matlockite-type BaBrF / r2SCAN / G-modulus: 19 GPa / Young's modulus (Y): 50 GPa
CdSnSbAs (Cc) / r2SCAN / G-modulus: 23 GPa / Young's modulus (Y): 59 GPa
Sc5Pb3 (P63/mcm) / r2SCAN+rVV10 / G-modulus: 52 GPa / Young's modulus (Y): 126 GPa
ScTiSb (scandium titanium antimonide) (P4/nmm) / r2SCAN+rVV10 / G-modulus: 49 GPa / Young's modulus (Y): 126 GPa
intermetallic Mg₅Au₂Cd₄ (C2/m) / r2SCAN / G-modulus: 21 GPa / Young's modulus (Y): 56 GPa
intermetallic Sc₄RhIn₃ (P4/mmm) / r2SCAN / G-modulus: 40 GPa / Young's modulus (Y): 104 GPa
Ti₂Fe₃Si (titanium iron silicide) (P6₃/mmc) / r2SCAN / G-modulus: 113 GPa / Young's modulus (Y): 274 GPa
Nb3AlC2 (P63/mmc) / PBEsol / G-modulus: 148 GPa / Young's modulus (Y): 361 GPa
Sc₅Si₂Te₂ (Cmce) / r2SCAN / G-modulus: 48 GPa / Young's modulus (Y): 119 GPa
ordered CsSe₀.₅S₀.₅ (P31m) / r2SCAN / G-modulus: 5.3 GPa / Young's modulus (Y): 14.2 GPa
PrAlGe2 (P-3m1) / r2SCAN / G-modulus: 26 GPa / Young's modulus (Y): 69 GPa
ordered Hf₀.₃₇₅Zr₀.₆₂₅N (R3̄m) / r2SCAN / G-modulus: 161 GPa / Young's modulus (Y): 403 GPa
CaNi₂Ge₂ (calcium nickel germanide) (I4/mmm) / r2SCAN / G-modulus: 45 GPa / Young's modulus (Y): 118 GPa
RbK2TbV2O8 (P-3m1) / r2SCAN / G-modulus: 30 GPa / Young's modulus (Y): 74 GPa
BiMoO₄ (bismuth molybdenum oxide) (P2/c) / r2SCAN / G-modulus: 54 GPa / Young's modulus (Y): 144 GPa
CsTe₄ (cesium telluride) (P2₁/c) / r2SCAN+rVV10 / G-modulus: 8 GPa / Young's modulus (Y): 20 GPa
C15 ZrCo₂ / r2SCAN / G-modulus: 76 GPa / Young's modulus (Y): 199 GPa
intermetallic Cu₆ZnAl₃ (P3m1) / r2SCAN / G-modulus: 26 GPa / Young's modulus (Y): 73 GPa
Ti15TcS32 (Cm) / r2SCAN / G-modulus: 33 GPa / Young's modulus (Y): 80 GPa
K₂BaBi₃O₉ (potassium barium bismuth oxide) (P3̄m1) / r2SCAN / G-modulus: 80 GPa / Young's modulus (Y): 197 GPa
SrHfSb₂ (strontium hafnium antimonide) (R3̄m) / r2SCAN+rVV10 / G-modulus: 35 GPa / Young's modulus (Y): 87 GPa
Ge₂As₂Se₅ (P3̄m1) / r2SCAN+rVV10 / G-modulus: 28 GPa / Young's modulus (Y): 69 GPa
Ti₃AlO (titanium aluminum oxide) (Cmcm) / r2SCAN / G-modulus: 88 GPa / Young's modulus (Y): 222 GPa
KZr12Te16 (P-1) / r2SCAN / G-modulus: 29 GPa / Young's modulus (Y): 72 GPa